Simulation summary

A free-standing (110) slab, 0.76 nm thick, of copper (Cu) (space group Fm-3m) (6 layers of atoms, upper face decorated with ordered hydrogen adatoms (5.5 nm⁻²), J ∥ [1-10], T = 300 K) was studied in RPBE on rescaled r2SCAN geometries (remark: not checked against measurements), where its ballistic conductance per width (Fermi level shifted by -0.2 eV) equals 7.47 G₀/nm, its ballistic conductance per width (Fermi level shifted by -0.1 eV) equals 7.16 G₀/nm, its ballistic conductance per width (Fermi level shifted by +0.1 eV) equals 7.35 G₀/nm and its ballistic conductance per width (Fermi level shifted by +0.2 eV) equals 7.42 G₀/nm.
Within rev-vdW-DF2 with HSE06 band edges, Y at the Si position (YSi) in 3C-carborundum (atoms exchanged with reservoirs of the pure elements) (remark: not converged with the cell's size; not checked against measurements) is found to have a formation energy with Fermi level in mid gap of 4.44 eV and a most stable charge with Fermi level in mid gap of -1 e.
Within r2SCAN with semicore states, an O atom (bonded to 1 In, 1 Ga and 2 Zn at 1.86 to 2.25 Å) in amorphous InGaZnO4 (defect-free, quenched sample 1) (remark: such values missed their lab check; a learned potential made the glass) is found to have a quadrupole coupling C_Q of ¹⁷O of 2.65 MHz.
the reaction CH3NC(CH2)NCH2* + O* → CH3NC(CH2)NCH* + OH* on the Ru(10-11) surface was studied in RPBE//rev-vdW-DF2 (remark: not checked against measurements), where its reaction energy (each species adsorbed separately) equals 0.37 eV.
Within ωB97M-V/SMD//B3LYP-D4, the aqueous cleavage of the Si-F bond of Si(OSiH3)(OH)2-F (a cluster model of fluorinated SiO2) by OH⁻ (extra explicit waters: 3, etchant: 1 M, mechanism: associative) (remark: this method missed its lab check; the change with temperature is unreliable) is found to have a Gibbs energy barrier at 80 °C (largest rise from the reactants or any minimum reached first) of 51.3 kJ/mol and a log10 of the Eyring rate per bond in s⁻¹ (80 °C, 1 mol/L of etchant) of 5.3.
Within r²SCAN, an O atom (bonded to 1 Ga and 2 Zn; 3.70 Å from the defect) at an O vacancy holding two H (charge +2; as one H on metal and a hydroxyl; the missing O was bonded to 1 In, 1 Ga and 2 Zn; nearest metals Ga at 1.9 Å, Zn at 2.0 Å, Zn at 2.2 Å, In at 3.1 Å and Ga at 3.5 Å) in amorphous indium gallium zinc oxide with an atomic ratio of In:Ga:Zn = 1:3:6 (remark: such values missed their lab check; a learned potential made the glass) is found to have a quadrupole coupling C_Q of ¹⁷O of 4.09 MHz and a field-gradient asymmetry η of 0.40.
AlMeCl2 adsorbed on bare Mo(110) (0.89 intact molecules per nm²) was studied in vdW-DF2 (remark: at best metastable, as a reacted form is lower in r2SCAN+rVV10), where its shortest bond from adsorbate Al to surface Mo equals 2.70 Å.
Within ωB97X-D3(BJ), an intermediate of the gas-phase ligand exchange Cu(acac)2 + AlH3 → CuH(acac) + AlH2(acac) (doublet, with both the old and the new bonds; acac: acetylacetonate) is found to have an entropy at 298 K and 1 bar relative to the separated reactants of -143.0 J/(mol K), a Cu-Al distance (additional bond between the two reactants) of 2.68 Å, a Cu-Al Mayer bond order (additional bond between the two reactants) of 0.27, a total Hirshfeld charge on the first reactant's atoms of 0.19 e and a net spin population on the first reactant's atoms of 0.89.